Simulation summary

r²SCAN run on CuCd2Se2I (P3m1) finished: calculated density = 5.55 g/cm^3, ΔE vs. competing phases = 42 meV per atom, cohesive energy per atom = 2.62 eV atom⁻¹
r²SCAN run on TaW7 (Im-3m) finished: calculated density = 18.94 g/cm^3, ΔE vs. competing phases = 2 meV per atom, cohesive energy per atom = 8.02 eV atom⁻¹, DOS at E_F = 0.36 per eV per atom